rock-salt ZnTe by r2SCAN+D3(BJ) (remark: doubtful: it includes the strain energy of another functional's geometry) => ΔH_f -0.2 eV per atom [experiment: ZnTe (F-43m): formation enthalpy -28.1 kcal/mol (298 K)]
CaSrSn₂Se₆ (space group P4/mmm) by r2SCAN => ΔH_f -0.8 eV per atom
Sn₂Sb₂O₅ (space group P3̄m1) by rev-vdW-DF2 => ΔH_f -1.0 eV per atom
ScLuTa₂O₈ (space group Imm2) by PBE => ΔH_f -3.2 eV per atom
antiperovskite MgCo₃C by PBEsol (remark: doubtful: it includes the strain energy of another functional's geometry) => ΔH_f -0.1 eV per atom
vacancy-ordered double perovskite Rb2SeBr6 (space group Fm-3m) by PBE => ΔH_f -1.0 eV per atom
ordered Sn₀.₅Ge₀.₅O₂ (space group Cmmm) by LAK => ΔH_f -1.9 eV per atom
Janus SnSSe (space group P3m1) by PBEsol (remark: doubtful: it includes the strain energy of another functional's geometry) => ΔH_f -0.4 eV per atom
ScNi₂Cu₄ (space group Pnma) by PBE => ΔH_f -0.2 eV per atom
NbMoS3Se (space group P3m1) by PBE (remark: doubtful: it includes the strain energy of another functional's geometry) => ΔH_f -0.9 eV per atom
MgCd2ZnSe4 (space group Cm) by TPSS (remark: doubtful: it includes the strain energy of another functional's geometry) => ΔH_f -0.8 eV per atom
K₂ZrWO₆ (space group P4/mmm) by PBEsol => ΔH_f -2.5 eV per atom
VFeSi (space group F4̄3m) by PET-OMat-S (machine-learned potential) => ΔH_f -0.3 eV per atom
Ga₃As₂Sb (space group C222₁) by PET-OMat-S (machine-learned potential) => ΔH_f -0.3 eV per atom
CdCl2 (space group R-3m) by PBE+D3(BJ) => ΔH_f -1.2 eV per atom [experiment: formation enthalpy -389 kJ/mol (298 K)]
In₂GaAlO₆ (space group Cm) by revTPSS (remark: doubtful: it includes the strain energy of another functional's geometry) => ΔH_f -1.9 eV per atom
K₁₀N₃Cl (space group P6̄m2) by PW91 => ΔH_f 0.0 eV per atom
Ba₂ZnCoP₃ (space group C2/m) by PBE => ΔH_f -0.7 eV per atom
CdCoMnO₄ (space group Pmmn) by PBE+U => ΔH_f -1.5 eV per atom
Al2B2N3P (space group Cm) by PBE => ΔH_f -0.8 eV per atom
ordered Mo₀.₅W₀.₅O₂ (space group Cmmm) by PBEsol => ΔH_f -2.0 eV per atom
NbOS (space group Cmmm) by AM05 => ΔH_f -1.7 eV per atom
ordered Sn₀.₅Ge₀.₅S₂ (space group P3̄m1) by r2SCAN (remark: doubtful: it includes the strain energy of another functional's geometry) => ΔH_f -0.3 eV per atom
Al₄TiC₄ (space group P3̄m1) by PBE => ΔH_f -0.3 eV per atom